Task: estimate the r2SCAN result for Al3Ru2 (I4/mmm).
Answer: r2SCAN resistivity of a square wire of width 8 nm at 300 K, including any spin-orbit correction 15.5 μΩ-cm, τ_Drude (300 K, r2SCAN, SOC-corrected where applicable) 30.0 fs, phonon contribution to the electrical resistivity at 77 K (Ziman formula) 0.91 μΩ-cm, unscreened plasma frequency (r2SCAN, spin-orbit corrected where applicable) 4.41 eV, relative increase in electron-phonon resistivity with temperature at 300 K in r²SCAN (spin-orbit correction included, if any) 0.397 % per K and resistivity anisotropy ρ_max/ρ_min (r2SCAN, with any spin-orbit correction) 3.31